Simulation summary

transition-state theory on HSE06-D3(BJ)//r2SCAN+rVV10 run on a-SiO2 (4.1 OH/nm²), reaction O-H* + Ru(EtCp)2 → O-Ru(EtCp)* + EtCpH (Ru(EtCp)2 = bis(ethylcyclopentadienyl)ruthenium) at a full inhibitor layer of tris(dimethylamino)(methyl)silane (bound by SiMe(NMe2)3 + H* → SiC5H15N2* + C2H7N; 1.4 per nm²), less one molecule per cell,, 1.45 nm² periodic slab, gas held at 10 Pa (remark: not checked against measurements; one patch of a glass that a learned potential made; the slab has a lower form; with estimated vibrations) finished: Arrhenius E_a of the reaction from the adsorbed state at 250 °C = 2.18 eV, log10 of the forward rate constant from the adsorbed state (s⁻¹) at 250 °C = -8.2, log10 of the rate constant of the reverse reaction in s⁻¹ at 250 °C = 2.2, Arrhenius activation energy for desorption of the gaseous product at 250 °C = 1.76 eV, lg(k_des/s⁻¹) for gaseous product desorption, T = 250 °C = -0.9, log10(forward TOF / s⁻¹) at 250 °C, without the back reaction = -11.4
RPBE//rev-vdW-DF2 run on SiH3F* → SiH3* + F* on the Si/Ti-terminated C54-TiSi2(131) surface (lattice parameters a < b < c) (remark: not checked against measurements) finished: Δ_rE for separately adsorbed species = -1.08 eV
optB88-vdW//r2SCAN+rVV10 run on pristine W(110), reaction [S]* + HfCp2Me2 → Me* + [S]Hf(C5H5)2Me* (HfCp2Me2 = bis(cyclopentadienyl)dimethylhafnium) at a full inhibitor layer of butanethiol (bound by BuSH → C4H9* + S* + ½ H2; 2.7 per nm²), lateral cell area: 1.48 nm² (remark: not checked against measurements; from a constrained structure, not a true saddle) finished: saddle-point energy relative to the isolated reactants = 0.48 eV, barrier height measured from the adsorbed state = 1.44 eV
PBEsol on HSE06 geometries run on silicon, Mo interstitial, charge +1, spin 1/2, about C3v symmetry, nucleus: Si with 4 Si at 2.34 to 2.46 Å and 1 Mo at 2.44 Å, 2.44 Å from the atom with the most spin, mean of 3 alike (remark: sensitive to the k-mesh) finished: integrated spin magnetization in the atom's Voronoi volume = 0.017 electrons